Simulation summary

Task: estimate the CHGNet 0.3.0+D3(BJ) (machine-learned potential) result for Mg2CdZn3Se6 in P3m1 (+1% biaxial strain in the (11-20) plane).
Answer: energy relative to the unstrained cell 0.902 meV/atom and mean in-plane stress, positive in tension 0.594 GPa

Task: estimate the LDA result for MgMnSeTe in #25 (remark: not the ground state).
Answer: hole mass (harmonic mean over directions) 0.364 m_e and largest spin moment on one atom 4.383 μB

Task: estimate the GGA-PBE result for rutile-type PdF2 in P42/mnm.
Answer: density of states within about 0.2 eV of the Fermi level 0.767 states/eV per atom

Q: What does r²SCAN give for NbWMoSi6 in Fmm2 (-1.2% biaxial strain in the (001) plane)?
A: The longest distance from Nb to its first shell of neighbours is 2.647 Å and the strain normal to the (001) plane is 0.359 %.